| crystal | symmetry | case | method | remark | result | experimental value |
|---|---|---|---|---|---|---|
| ZnPb2SnTe4 | P2/m | - | WC | - | calculated band gap 0.0 eV | - |
| Cd2Zn3O5 | Cm | +1.2% uniaxial strain along [100] | PET-MAD-S 1.6 (machine-learned potential) | - | E_strain 0.780 meV/atom; σ (uniaxial, tension positive) 1.491 GPa | - |
| tetragonal ZnPd₃Al₂ | No. 123 | - | AM05 | - | volume 14 Å³/atom | - |
| Ti3GaB4 | Pmmm | - | DFT (LDA) | doubtful: it includes the strain energy of another functional's geometry | formation energy per atom -0.9 eV atom⁻¹ | - |
| trigonal W₃VSe₇Te | No. 156 | - | mBEEF | - | magnetic moment 0.1 μB/atom | - |
| LuNi4Au | F-43m | - | MACE-MPA-0 (machine-learned potential) | - | volume 14 Å³/atom | - |
| Sn2AsSe | R-3m | - | DFT-PBEsol | - | formation energy per atom -0.2 eV atom⁻¹ | - |
| rhombohedral MgSnF₆ (magnesium hexafluorostannate) | No. 148 | - | DFT (LDA) | - | volume 11 Å³/atom | - |
| FeSi-type AlPt | - | +1.6% biaxial strain in the (111) plane | DFT-r2SCAN | - | volume 15 Å³/atom | - |
| orthorhombic ordered In₀.₂₅Al₀.₇₅P₀.₂₅As₀.₇₅ | No. 25 | at 2 GPa | DFT (LDA) | - | volume 22 Å³/atom | - |
| trigonal Mo₂WO₈ | No. 164 | +1.5% biaxial strain in the (0001) plane | r2SCAN+rVV10 | - | DOS within ~0.4 eV of E_F 0.285 states/eV per atom; E_strain 3.006 meV/atom; average in-plane stress (σ_xx + σ_yy)/2 (tensile > 0) 2.148 GPa | - |
| β-platinic oxide | - | -1.5% uniaxial strain along [001] | SG4 | - | lowest zone-centre optic mode frequency (negative when imaginary) 178.8 cm-1 | - |
| hexagonal Al₃PdY₃Si₂ | No. 189 | - | DFT-HSE06 | - | DOS within ~0.2 eV of E_F 0.326 states/eV per atom; polycrystalline shear modulus in the Voigt-Reuss-Hill approximation 66.85 GPa; VRH-averaged elastic modulus E 164.2 GPa; C11 163.7 GPa; C12 70.65 GPa; C13 61.10 GPa | - |
| rhombohedral Ga₂O₃ (gallium sesquioxide) | No. 148 | - | DFT-PBEsol | - | ε_s 14 | Ga2O3 (C2/m): static permittivity = 10 (approximate) |
| rhombohedral Zn₃CaBa₂O₃S₃ | No. 146 | - | DFT-HSE06 | - | formation energy per atom -1.9 eV atom⁻¹ | - |
| trigonal ordered Hf₀.₂₅Zr₀.₇₅S₀.₂₅Se₁.₇₅ | No. 156 | - | GW (G0W0@r2SCAN) | - | calculated lowest direct bandgap 1.855 eV | - |